DFT results

[r2SCAN+rVV10] bare (0001) face of ruthenium, reaction HfCl4 → HfCl3* + Cl* at a full inhibitor layer of ethanol (bound by EtOH → C2H5O* + ½ H2; 5.7 per nm²), less one molecule per cell,, supercell area of 1.57 nm² (remark: an unconfirmed saddle; the inhibitors move aside, over an unknown barrier): transition-state Hf–Cl distance (reacting atoms) = 3.17 Å, transition-state Hf–Ru distance (reacting atoms) = 2.59 Å, transition-state Cl–Ru distance (reacting atoms) = 3.28 Å
[r2SCAN+rVV10] bare W(110), reaction HfCp2Cl2 → Hf(C5H5)2Cl* + Cl* (HfCp2Cl2 = dichlorobis(cyclopentadienyl)hafnium) at a full inhibitor layer of (dimethylamino)trimethylsilane (bound by SiMe3(NMe2) → SiC5H14N* + ½ H2; 2.0 per nm²), 1.48 nm² cell (remark: its electronic state is in doubt; the inhibitors move aside, over an unknown barrier): transition-state Hf–Cl distance (reacting atoms) = 3.46 Å, transition-state Cl–W distance (reacting atoms) = 3.83 Å
[r2SCAN+rVV10] bare (111) face of copper, reaction HfCl4 → HfCl3* + Cl* at a full inhibitor layer of 2,2,6,6-tetramethyl-3,5-heptanedione (enol) (bound by Hthd → C11H19O2* + ½ H2; 1.3 per nm²), supercell area of 1.48 nm² (remark: an unconfirmed saddle; includes a rearrangement of the surface; the inhibitors move aside, over an unknown barrier): transition-state Hf–Cl distance (reacting atoms) = 3.12 Å, transition-state Cl–Cu distance (reacting atoms) = 2.31 Å
[r2SCAN+rVV10] bare Pt(111), reaction HfCl4 → HfCl3* + Cl* at a full inhibitor layer of bis(dimethylamino)dimethylsilane (bound by SiMe2(NMe2)2 → SiC6H17N2* + ½ H2; 1.2 per nm²), 1.67 nm² cell: transition-state Hf–Cl distance (reacting atoms) = 3.46 Å, transition-state Cl–Pt distance (reacting atoms) = 2.36 Å